- ZrSnS3Te (space group P3m1, no. 156): HSE06+D3(BJ) theoretical electronic band gap 0.00 eV
- Ru4Cu3NiP4 (space group P-43m, no. 215), on the lattice of Ru4NiPd3P4: BEEF-vdW theoretical electronic band gap 0.00 eV
- BaAu2GaGe (space group F222, no. 22): r2SCAN meta-GGA theoretical electronic band gap 0.00 eV
- BiScSeTe2 (space group R-3m, no. 166): HSE06 hybrid DFT theoretical electronic band gap 1.16 eV
- GaPSiTe (space group P3m1, no. 156): PBEsol+D3(BJ) (remark: doubtful: it relaxed to a cell whose proportions differ from the given one's by over 8%) theoretical electronic band gap 0.00 eV
- Ba2Sr3Pd (space group Immm), -2.4% biaxial strain in the (001) plane, other dimensions held: AM05 theoretical electronic band gap 0.00 eV
- TaPt2Ni (space group I-4m2, no. 119): r2SCAN+SOC theoretical electronic band gap 0.00 eV
- Ta2WSi6 (space group C222, no. 21): rVV10 theoretical electronic band gap 0.00 eV
- TiCuAl (space group P4/nmm), on the lattice of VCuAl: HSE06 hybrid DFT theoretical electronic band gap 0.00 eV
- Pb4SnTe5 (space group R-3m, no. 166), -2% biaxial strain in the (0001) plane: MVS theoretical electronic band gap 0.62 eV; vs observed: Pb0.8Sn0.2Te (alloy, Fm-3m): band gap = 0.21 eV (300 K, p-type, electrolyte contact, near-surface region, capacitance-voltage extrapolation)
- GeHfO4 (space group Cmmm): CAM-B3LYP theoretical electronic band gap 6.53 eV
- Ag2Ga2S3Te (space group C2): HSE06 hybrid DFT theoretical electronic band gap 1.90 eV